## BiKrF₇ in P2₁/c
r2SCAN+rVV10 shifted to the HSE06 gap results
refractive index at 589 nm (at 17° from c): 1.54
refractive index at 589 nm (at 23° from a): 1.63
refractive index at 589 nm (along b): 1.82

## Sm₃Si₆N₁₁ in P4bm
DFT-r2SCAN results
nearest neighbours (Si–N): 1.68 Å
nearest neighbours (Sm–N): 2.42 Å

## Rb2K5Au5O2 in Immm
DFT-r2SCAN results
electrons per atom (filled shells, Rb 4p): 6.0
band centre from the valence band top (filled shells, Rb 4p): -11.03 eV
electrons per atom (filled shells, K 3p): 6.0
band centre from the valence band top (filled shells, K 3p): -14.05 eV
electrons per atom (filled shells, Au 5d): 9.8
band centre from the valence band top (filled shells, Au 5d): -2.80 eV

## SrLaTiO₄ in Aem2
r2SCAN+U results
mean Bader basin volume (Sr): 16.4 Å³
mean Bader basin volume (La): 18.8 Å³
mean Bader basin volume (Ti): 7.6 Å³
mean Bader basin volume (O): 13.8 Å³

## Ca₂Ga₅Sn in Cmcm
DFT-r2SCAN results
mean Bader basin volume (Ca): 15.0 Å³
mean Bader basin volume (Ga): 22.2 Å³
mean Bader basin volume (Sn): 35.6 Å³

## Y3SBr7 in P3m1
r2SCAN+rVV10 results
volume: 32.4 Å³/atom

## W7Co6 in R-3m
DFT-r2SCAN results
states at the Fermi level: 0.84 per eV per atom

## Y₃Cu₂Zn in P4/mmm
DFT-r2SCAN results
interband ε2 (3 eV): 8.5
interband ε2 (5 eV): 7.2

## Sc4AsP2Se in P2/m
DFT-r2SCAN results
elastic constant (C44): 79.0 GPa
elastic constant (C55): 79.2 GPa
elastic constant (C66): 67.6 GPa
elastic constant (C15): -17.5 GPa
elastic constant (C25): 17.4 GPa
elastic constant (C35): -0.4 GPa

## Rb₂AgInAs₂ in Ibam
r2SCAN+rVV10 shifted to the HSE06 gap results
refractive index at long wavelengths: 3.03
electronic permittivity: 9.17
refractive index at 589 nm: 3.60
birefringence at long wavelengths: 0.340
birefringence at 589 nm: 0.674
onset of direct absorption at 1 per μm: 0.95 eV

## MgPd₁₄In in P4/mmm
DFT-r2SCAN results
interband ε2 (3 eV): 9.7
interband ε2 (5 eV): 5.3

## YAu2Ga in R-3m
DFT-r2SCAN results
width of hyperbolic range: 0.00 eV
mean interband ε2 from 800 to 2500 nm: 38

## CaRuF₆ in R3̄
DFT-r2SCAN results
magnetisation: 0.19 T

## MgRu₂Si in Cmcm
DFT-r2SCAN results
shear modulus: 78.9 GPa
Young's modulus: 204 GPa
Poisson ratio: 0.29
density: 7.46 g/cm³
hydrostatic bulk modulus: 158 GPa
universal anisotropy index: 1.2

## C₁₃H₈Cu₂N₃O₄ in Cc
DFT-HSE06 results
calculated least direct gap: 3.20 eV

## LiIn5O8 in F-43m
DFT-r2SCAN results
nearest neighbours (Li–O): 2.08 Å
nearest neighbours (In–O): 2.10 Å